Within HSE06 on r2SCAN+rVV10 geometries, Sn-doped monoclinic HfO2 (P21/c) with 25% of cation sites substituted (cell and ions relaxed to zero stress, single Hf24Sn8O64 SQS cell) (remark: not checked against measurements) is found to have a calculated E_g (counting any defect levels) of 4.94 eV.
wurtzite Al0.67Sc0.33N alloyed with Mg at 4.17% of the metal sites and O at 4.17% of the non-metal sites (σ = 0, Al30Sc16Mg2N46O2 SQS (one configuration), lowest path found for P reversal of 48 f.u., no constraint on the path) was studied in HSE06 on r2SCAN+rVV10 geometries, where its calculated E_g (at the transition state) equals 2.89 eV.
Within HSE06 on r2SCAN+rVV10 geometries, wurtzite Al0.67Sc0.33N doped with 8.33% Ga on the cation sites ((0001) film, 0% biaxial strain, one Al28Sc16Ga4N48 SQS) (remark: this method missed its lab check) is found to have a calculated E_g (counting any defect levels) of 4.58 eV.
La/Ta co-doped tetragonal Hf0.5Zr0.5O2 (P42/nmc) with 12.5% La and 12.5% Ta on the cation sites (cell and ions relaxed to zero stress, single Hf12Zr12La4Ta4O64 SQS cell) was studied in r2SCAN (remark: not checked against measurements; the tetragonal cell is distorted, and is tetragonal only on average), where its calculated E_g (counting any defect levels) equals 4.19 eV.
perovskite-phase CaTiO3 with Sn occupying 7 of the Ti sites in 8 formula units (stress-free P-1 structure, one SQS configuration) was studied in PBEsol (remark: not checked against measurements), where its calculated E_g equals 2.89 eV.
Gd-substituted polar orthorhombic ZrO2 with Gd on 6.25% of cation sites and 1.56% of the O sites vacant to compensate it (stress-free, one Zr30Gd2O63 SQS, homogeneous ferroelectric reversal along the tetragonal-mediated path) was studied in HSE06 on r2SCAN+rVV10 geometries (remark: 4f levels left out), where its calculated E_g (at the transition state) equals 5.28 eV.
ZrO2 (Pca2₁) (film orientation (101), biaxial strain ε = +2%) was studied in PBEsol (remark: not checked against measurements), where its calculated E_g equals 3.81 eV.
perovskite SrHfO3 with 1 Y for Hf and 1 interstitial H in 8 formula units (lowest arrangement found, stress-free, space group P1) was studied in LDA (remark: not checked against measurements), where its calculated E_g equals 3.88 eV.
Within HSE06 on r2SCAN+rVV10 geometries, a (100) superlattice of rutile TiO2 and SiO2 (3 and 1 cation planes in turn, stress-free, space group P2/m) (remark: not checked against measurements) is found to have a calculated E_g of 3.11 eV.
Al-substituted rutile TiO2 (16-f.u. supercell, 2 Al_Ti, 1 oxygen vacancy) ((110) film with in-plane lattice fixed to IrO2, most favorable arrangement found, space group Cm, No. 8) was studied in DD-PBE0 on r2SCAN+rVV10 geometries (remark: not checked against measurements; the rutile cell can't hold a distortion that may lower it; for one orientation of the dopants), where its calculated E_g equals 3.53 eV.
Within PBEsol, HfO2 (Pca2₁) (film orientation (111), biaxial strain ε = -2%) (remark: not checked against measurements) is found to have a calculated E_g of 4.38 eV.
Within PBEsol, erbium-doped tetragonal ZrO2 (space group P42/nmc) with Er on 6.25% of its cation sites and compensating vacancies on 1.56% of its O sites (cell and ions relaxed to zero stress, single Zr30Er2O63 SQS cell) (remark: not checked against measurements; 4f levels left out) is found to have a calculated E_g (counting any defect levels) of 3.94 eV.
Within HSE06 on r2SCAN+rVV10 geometries, Ca-substituted polar orthorhombic ZrO2 with Ca on 3.12% of cation sites and 1.56% of the O sites vacant to compensate it ((001) film with ε_xx = ε_yy = 0% in the film plane, one Zr31CaO63 SQS supercell, homogeneous reversal via space group Pbcm, O atoms traversing the cation planes) is found to have a calculated E_g (at the transition state) of 4.75 eV.
Within HSE06 on r2SCAN+rVV10 geometries, wurtzite Al0.67Sc0.33N with Y on 8.33% of the cation sites ((0001) film at +2% biaxial strain, one quasi-random Al28Sc16Y4N48 cell, lowest unconstrained path found for polarization reversal in 48 formula units) is found to have a calculated E_g (at the transition state) of 3.22 eV.
polar orthorhombic (space group No. 29) ZrO2 co-substituted with Al (12.5% of cation sites) and Ti (6.25% of cation sites) plus compensating O-site vacancies (3.12% of O sites) (σ = 0, Zr26Al4Ti2O62 SQS (one configuration), lowest path found for P reversal of 32 f.u., no constraint on the path) was studied in HSE06 on r2SCAN+rVV10 geometries, where its calculated E_g (at the transition state) equals 4.68 eV.
Mg-substituted polar orthorhombic ZrO2 with Mg on 3.12% of cation sites and 1.56% of the O sites vacant to compensate it ((111) film, +1% biaxial strain, one Zr31MgO63 SQS) was studied in HSE06 on r2SCAN+rVV10 geometries (remark: not checked against measurements), where its calculated E_g (counting any defect levels) equals 5.14 eV.